Calculated properties

Compound  Symmetry  Case  Functional  Remark  m$_{e}$* [m0]
RaAgSF  P4/nmm, tetragonal  -  HSEsol  -  0.29
LaYIn$_{2}$O$_{6}$  P4/mmm, tetragonal  -  DFT-r2SCAN  -  0.70
Sr$_{3}$SiSe  Imma, orthorhombic  -  DFT-r2SCAN  -  0.23
C$_{12}$H$_{12}$F$_{4}$CuN$_{2}$  P$\bar{1}$, triclinic  -  r2SCAN+D3(BJ)-ATM  doubtful  1.72
NaSrCoH$_{6}$  F$\bar{4}$3m, cubic  -  DFT-HSE06  -  0.75
K$_{4}$Na$_{2}$PBi  P$\bar{6}$m2, hexagonal  -  mTASK  -  0.32
C$_{6}$Al$_{2}$Cl$_{10}$N$_{2}$S$_{4}$  P$\bar{1}$, triclinic  at 3 GPa  r2SCAN+rVV10  doubtful  2.29
MgBr$_{2}$  I$\bar{4}$2d, tetragonal  -  DFT-r2SCAN  -  0.37
H$_{4}$Hg$_{2}$N$_{2}$BrCl  Pmm2, orthorhombic  +2.4% biaxial strain in the (001) plane  DFT-PBEsol  -  0.54
CH$_{4}$  I$\bar{4}$3m, cubic  at 0.5 GPa  DFT (LDA)  -  0.63
C$_{8}$H$_{2}$F$_{4}$O$_{4}$  C2/m, monoclinic  at 4.5 GPa  rVV10  doubtful  2.99
Mo$_{2}$O$_{2}$ICl$_{7}$  P1, triclinic  at 1 GPa  DFT-HSE06  -  1.40
Pb$_{2}$Mg$_{2}$SSe$_{3}$  P4mm, tetragonal  at 6 GPa  mTASK  -  0.31
CaMnCl6  R-3  -  DFT-PBEsol  doubtful  2.58
M'-type LuTaO$_{4}$  -  -1% biaxial strain in the (100) plane  DFT-r2SCAN  -  1.94
CsCrTe$_{2}$  R3m, rhombohedral  -  SCAN  -  0.36